Simulation summary

## gas-phase reaction SiH2Cl2 + CH3SH → SiH2ClSCH3 + HCl
ωB97M-V//ωB97X-D3(BJ) results
Eckart tunnelling correction κ for the highest-energy TS at 100 °C: 1.2
Eckart tunnelling correction κ for the highest-energy TS at 200 °C: 1.1
Eckart tunnelling correction κ for the highest-energy TS at 300 °C: 1.1
Eckart tunnelling correction κ for the highest-energy TS at 400 °C: 1

## rutile (titanium dioxide), substitutional ruthenium impurity at the titanium site (Ru_Ti), net spin moment: 1 μB for charge +3, 2 μB for charge +2
HSE results
remark: depends on the cell's size; such values missed their lab check
effective phonon energy at charge +3, +3/+2 configuration coordinate: 33 meV
Franck–Condon shift dFC in charge state +2, from the geometry of charge state +3: 0.82 eV
Huang-Rhys parameter for charge state +2, from the relaxed geometry of charge state +3: 19
effective phonon energy at charge +2, +3/+2 configuration coordinate: 36 meV
PL band width W(0 K) for electron capture by the +3 state: 0.46 eV

## alpha-quartz silica [No. 154], substitutional gallium impurity at the silicon site adjacent to a substitutional carbon impurity at the silicon site (Ga_Si–C_Si), most stable geometry for each charge state
DD-r2SCAN results
remark: the supercell may bias an open shell's anisotropy; not checked against measurements
slope of the defect formation energy versus biaxial strain in the (001) plane (tensile positive) for charge state 0: 7 meV/%
lowest slope of formation energy vs. tensile strain among defect orientations, uniaxial stress along [100], charge 0: -37 meV/%
strain derivative of the defect formation energy for uniaxial stress along [100] (tensile strain positive), charge state 0, maximum over defect orientations: 79 meV/%

## Co(0001) (clean surface), surface Co atom (bonded to 9 Co, and to Zn of the adsorbate; level with the adsorbate-free surface's top heavy atom; one of 3 alike) beside the adsorbed product of the step ZnEt* → Zn* + Et* (earlier: ZnEt2 dissociates at its bond to Et), adsorbate coverage of 1.19 per nm²
r2SCAN ΔSCF on r2SCAN+rVV10 geometries results
remark: its lab check passed, but had no case like this; the product may have lower forms; about the mean of a spin-split line
Co 2p3/2 relative binding energy (substrate line set to zero): -0.05 eV
Co 2p3/2 initial-state shift vs. the substrate line: -0.11 eV
relaxation contribution to the Co 2p3/2 chemical shift with respect to the substrate peak: 0.06 eV

## SiH2I2(a) → SiH2I(a) + I(a) on Si-terminated TaSi2(10-12) predosed to a coverage of 9.2 Cl atoms/nm², slab cell with a surface area of 1.53 nm²
harmonic transition-state theory on RPBE//rev-vdW-DF2 results
remark: the surface itself rearranges; the layer rearranges into a lower form than its reference; it may split as it lands; the layer has a lower arrangement that the search missed; the barrier may be too high, as the path starts above the reactants' lowest state; counts from the reactant's rearranged layer; the top may be too high, as its layer is in a higher form than the reactant's; may include a further rebuilding of the surface; the layer is metastable; DFT didn't follow the whole path; the reactant is unbound in this method, so this means little
200 °C forward rate constant, log10(k/s⁻¹): -28.7
300 °C forward rate constant, log10(k/s⁻¹): -21.7
400 °C forward rate constant, log10(k/s⁻¹): -16.7

## B4 zinc oxide, substitutional sulfur impurity at the oxygen site adjacent to a substitutional copper impurity at the zinc site (S_O–Cu_Zn), most stable geometry for each charge state
HSE results
remark: not checked against measurements
(+/0) defect level above the top of the valence band: 0.51 eV
pressure derivative of the (+1/0) level position above the valence-band maximum: -6 meV/GPa
d[EC − ε(+1/0)]/dP: 22 meV/GPa

## a single Ti adatom at a close-packed step of Ir(100)
r2SCAN+rVV10 results
shortest distance to an Ir atom at the bottom of the step: 2.47 Å
atoms-in-molecules (Bader) charge at the step foot: 1.47 e
Hirshfeld spin moment, absolute value, at the step's foot: 0.00 Bohr magnetons

## Si(111), with one H on each top Si atom, then modified (added HF: 1.7 per nm²), recoil ejection of H from the surface, kick along the outward normal to the H atom, which has 1 H-Si bond to the surface and is outermost, 1.15 nm² cell at 0 K, one trajectory after a recoil of 4.474 eV
r2SCAN molecular dynamics results
PE gain (t = 1.88 fs): 0.66 eV
PE gain (t = 4.05 fs): 1.94 eV
PE gain (t = 6.83 fs): 3.02 eV
PE gain (t = 10.54 fs): 3.50 eV
PE gain (t = 16 fs): 3.76 eV

## gas-phase abstraction Ti(CH3)2Cp2 + NH2 → Ti(CH2)(CH3)Cp2 + NH3
ωB97X-D3(BJ) results
internuclear separation of the reacting C–H bond in the first reactant: 1.10 Å
Mayer bond order (MBO) of the reactive C–H bond in the first reactant: 0.91
Hirshfeld partial charge on the Ti atom of the first reactant: 0.34 e
Hirshfeld partial charge on C at the reaction center of the first reactant: -0.28 e

## cerium-doped ZrO2 in the polar Pca2_1 phase, Ce on 12.5% of cation sites, (001) film with εxx = εyy = +2% in the film plane, one Zr28Ce4O64 SQS supercell, homogeneous reversal, former spacer layers carrying the polarization afterwards and former polar layers acting as spacers
GGA-PBEsol results
remark: the same calculation in r2SCAN+rVV10 missed its lab check; real films switch at far lower fields
ideal coercive field from the steepest point of the switching energy profile, forward: 19.5 MV/cm
intrinsic coercive field from the maximum slope of the switching path, backward: 21.9 MV/cm

## gaseous Ga(SiH3)3, name: tris(silyl)gallium
binary-encounter-Bethe (BEB) theory on G0W0 levels//ωB97X-D3(BJ) results
remark: not checked against measurements
total EI cross section (70 eV): 17.8 Å²
total EI cross section (100 eV): 16.5 Å²
total EI cross section (200 eV): 12.3 Å²
total EI cross section (500 eV): 7.02 Å²
total EI cross section (1000 eV): 4.26 Å²

## Si/Ce co-doped orthorhombic Pbcn HfO2 with 6.25% Si and 6.25% Ce on the cation sites, fully relaxed, single Hf28Si2Ce2O64 SQS
r2SCAN+rVV10 results
effective coordination of O atoms: 2.7
mean interatomic distance from O to its bonded neighbors: 2.050 Å

## clean (001) surface of monoclinic ZrO2, ordered monolayer of the sulfonic acid C8H18O3S (R-SO3H → RSO3* + H*, R = octyl, H* on a surface anion), molecules packed at 3.73 per nm², 1 to a cell
rev-vdW-DF2 results
remark: this kind of calculation missed its lab check
monolayer thickness d between the uppermost atoms of the uncoated substrate and of the molecules, neglecting H: 8.8 Å

## β-silicon nitride [No. 176], hydrogen at an interstitial site adjacent to a vacancy on the nitrogen sublattice (H_i–V_N), 3-coordinate N site, mean N–Si bond length 1.74 Å, spin-only moments 1 μB (charge -1) and 0 μB (charge -2), charge -2 in a higher-lying local minimum
r2SCAN + one-dimensional multiphonon theory with HSE06 coupling results
remark: one charge is never the lowest (negative U); such values missed their lab check badly, and real capture can be far faster
electron-capture cross section of the -1 charge state at 300 K, direct multiphonon process: 2.3e-19 cm²

## non-crystalline In–Ga–Zn oxide with [In]:[Ga]:[Zn] = 2:1:3, O atom (bonded to 2 In and 2 Zn at 1.94 to 2.24 Å), pristine, quenched model 4
HSE06 on r2SCAN geometries results
remark: such values missed their lab check; a learned potential made the glass
¹⁷O quadrupolar coupling constant C_Q: 2.35 MHz

## molybdenum mononitride [No. 62], osmium impurity atoms dissolved, Δμi ≤ 0 and vacancy E_f ≥ 0 as the only bounds on the rich limits, no limits from other compounds
PBEsol on r2SCAN geometries results
remark: not checked against measurements; the perfect host can distort, which makes this less sure; this route is in doubt
activation energy for interstitial diffusion at equilibrium under Mo-rich conditions, referenced to the most stable site: 8.59 eV
activation energy for interstitial diffusion at equilibrium under N-rich conditions, referenced to the most stable site: 9.66 eV

## gas-phase ligand-exchange reaction NbBr5 + SiH(CH3)3 → NbHBr4 + SiBr(CH3)3
transition-state theory with Eckart tunneling on ωB97M-V//ωB97X-D3(BJ) results
remark: not checked against measurements
log10 of the reaction efficiency k/k_coll at 100 °C in the high-pressure limit: -10.5
log10 of the reaction efficiency k/k_coll at 200 °C in the high-pressure limit: -9.6
log10 of the reaction efficiency k/k_coll at 300 °C in the high-pressure limit: -8.9
log10 of the reaction efficiency k/k_coll at 400 °C in the high-pressure limit: -8.4

## gas-phase dissociative ionization e⁻ + Zn(SMe)2 → Zn(SMe) + SMe⁺ (rearranged) + 2 e⁻
CCSD(T)//ωB97X-D3(BJ) results
remark: not checked against measurements
thermochemical threshold at 0 K: 11.26 eV

## non-crystalline In–Ga–Zn oxide with [In]:[Ga]:[Zn] = 1:4:1, O atom (bonded to 3 Ga; 3.13 Å from the defect) at an O vacancy (charge 0; the missing O was bonded to 1 In and 2 Ga; nearest metals Ga at 1.8 Å, In at 1.8 Å, Ga at 2.6 Å, Ga at 3.3 Å and Ga at 3.3 Å)
LAK on r2SCAN geometries results
remark: such values missed their lab check; a learned potential made the glass
¹⁷O quadrupolar coupling constant C_Q: 3.47 MHz

## SiH2Cl2(ads) → SiH2Cl(ads) + Cl(ads) on WSi2(112) (tetragonal, Si termination, W precoverage 18.5 nm⁻²), slab cell with a surface area of 1.24 nm²
optB88-vdW//rev-vdW-DF2 results
remark: not checked against measurements; the surface itself rearranges; an adsorbed state may be short-lived; it may split as it lands; the layer is metastable
reaction energy relative to isolated adsorbed species, without coadsorbate interactions: -1.20 eV

## Ta(110) (clean surface), Si atom (in C3H9Si; bonded to 3 C, and to 3 Ta of the surface) of reacted SiMe3Cl (split into C3H9Si (on Ta) and Cl (on Ta)), adsorbate coverage of 0.81 per nm²
PBEsol ΔSCF on r2SCAN+rVV10 geometries results
remark: not checked against measurements; other products may be lower
Si 2p3/2 core-level shift relative to Si bonded to 3 C and Cl in gas-phase SiMe3Cl (adsorbate-free surface's work function added): -2.15 eV

## Ge(100)-(2×1) with one OH and one H coadsorbed on each dimer in a non-alternating arrangement along the row, Cl atom (bonded to Ge of the surface; accepting an H bond from O) of reacted ZrCl4 (split into Cl3HOZr (with OH from the slab, on O) and Cl (on Ge)), adsorbate coverage of 0.78 per nm²
HSE06 ΔSCF on r2SCAN+rVV10 geometries results
remark: not checked against measurements; other products may be lower
Cl 2p3/2 binding energy minus that of Cl bonded to Zr in gaseous ZrCl4: -2.59 eV

## gaseous TaCl3(NMe2), name: trichloro(dimethylamido)tantalum
binary-encounter-Bethe (BEB) theory on G0W0 levels//ωB97X-D3(BJ) results
remark: not checked against measurements
Maxwellian electron-impact ionization rate coefficient at Te = 2 eV: 8.5e-16 m³/s
Maxwellian electron-impact ionization rate coefficient at Te = 3 eV: 5.8e-15 m³/s
Maxwellian electron-impact ionization rate coefficient at Te = 5 eV: 3.5e-14 m³/s
Maxwellian electron-impact ionization rate coefficient at Te = 10 eV: 1.7e-13 m³/s

## reaction H2O* + O* → 2 OH* on Si-terminated NbSi2(10-12) precovered with 13.7 O per nm², slab cell with a surface area of 1.53 nm²
harmonic transition-state theory on rev-vdW-DF2 results
remark: this method missed its lab check on clean surfaces' barriers; the surface itself rearranges; the layer rearranges into a lower form than its reference; the layer rearranges into a higher form than its reference, and a lower one may exist; the layer has a lower arrangement that the search missed; may include a further rebuilding of the surface; the barrier may be too low, as DFT didn't follow the whole path
log10 of the forward rate constant in site⁻¹ s⁻¹ at 200 °C and unit coverages: 13.0
log10 of the forward rate constant in site⁻¹ s⁻¹ at 300 °C and unit coverages: 13.1
log10 of the forward rate constant in site⁻¹ s⁻¹ at 400 °C and unit coverages: 13.1

## RuAl(110)/FE-Hf0.5Zr0.5O2(001) (Pca2_1)/RuAl(110) junction at zero bias (short circuit), 8 cation planes thick, ordered alloy, CsCl-type RuAl strained to fit the film, abrupt single-domain model, polarization counted from cubic fluorite, with 1 O added for each outermost cation at its top interface, polarized away from the top interface
RPBE on r2SCAN+rVV10 geometries results
remark: the same calculation in HSE06 missed its lab check; an electrode reconstructed
electron Schottky barrier height with polarization pointing away from the interface: 1.50 eV
φBn at the interface where P points from the film into the electrode: 1.58 eV
hole barrier height for polarization directed away from the interface: 2.67 eV
Φp (P pointing toward the interface): 2.59 eV

## amorphous Ga-Zn oxide (Ga:Zn = 1:2), O atom (bonded to 4 Zn at 1.94 to 2.10 Å), defect-free, quenched sample 3
HSE06 on r2SCAN geometries results
remark: such values missed their lab check; a learned potential made the glass
¹⁷O quadrupolar coupling constant C_Q: -2.06 MHz

## reaction RhCl(CO)2* → Rh(CO)2* + Cl* on Si-terminated MnP-type RhSi(011) (axes b < a < c) precovered with 20.2 Rh per nm², slab cell with a surface area of 1.58 nm²
rev-vdW-DF2 results
remark: this method missed its lab check on clean surfaces' barriers; the surface itself rearranges; the clean surface's value is doubtful
transition-state destabilisation relative to the clean surface, both energies referenced to the gas (positive = less stable): -1.42 eV

## monoclinic gallium oxide, substitutional titanium impurity at the gallium site adjacent to a substitutional germanium impurity at the gallium site (Ti_Ga–Ge_Ga), charge +1, spin 1/2, on the Ga site with 4 O at a mean 1.84 Å and the Ga site with 6 O at a mean 2.00 Å, about C1 symmetry, nucleus: Ga with 6 O at 1.93 to 2.04 Å, 3.11 Å from the atom with the most spin
HSE results
nuclear quadrupole coupling constant (NQCC) of gallium-69: 14.7 MHz
EFG asymmetry parameter η: 0.07
net unpaired spin inside the atomic Voronoi polyhedron: 0.004 electrons
s contribution to the site's PAW-sphere spin magnetisation: 0.004 electrons
net p-electron spin within the atom's projector augmented-wave sphere: 0.001 electrons
d-orbital spin population in the atom's PAW sphere: 0.001 electrons

## H/CoSi(100) (Co/Si termination, I precoverage 6.0 nm⁻²), slab cell with a surface area of 1.17 nm²
RPBE//rev-vdW-DF2 results
remark: the same calculation in rev-vdW-DF2 missed its lab check on clean surfaces
ΔEf (vs. H2(g)): 0.02 eV
ΔE_ads relative to the clean surface (positive = weaker adsorption): 0.14 eV

## unpassivated Ni(111) surface, reaction N2H4 → NH2* + NH2* (dissociative adsorption), in-plane supercell area 0.83 nm²
r2SCAN+rVV10 results
ZPE correction to the activation barrier, relative to the adsorbed state: -0.14 eV
change in the transition-state energy on including ZPE, versus separated reactants: -0.07 eV
ZPE correction to the adsorption energy of the unreacted adsorbed state: 0.07 eV
zero-point energy correction to the reaction energy from the separated reactants to the product: -0.05 eV

## dissociation of adsorbed AlH(CH3)2 into adsorbed Al(CH3)2 and H on Al/Ir-terminated IrAl(110) with 7.8 preadsorbed Cl atoms per nm², slab cell with a surface area of 1.02 nm²
r2SCAN+rVV10//rev-vdW-DF2 results
remark: the same calculation in rev-vdW-DF2 missed its lab check on clean surfaces' barriers; the saddle has no imaginary mode on a rigid slab; the layer rearranges into a higher form than its reference, and a lower one may exist; the saddle is mainly another motion than the bond's breaking; the top lies below the separated reactants or products
activation barrier for the back reaction starting from separately adsorbed products: 0.63 eV

## tin-doped ZrO2 in the polar Pca2_1 phase, Sn on 6.25% of cation sites, (111) film, +2% biaxial strain, one Zr30Sn2O64 SQS, lowest-barrier unconstrained switching path found, 32 f.u.
r²SCAN results
remark: not checked against measurements; the saddle is unconfirmed
energy barrier for polarization reversal: 16.6 meV per formula unit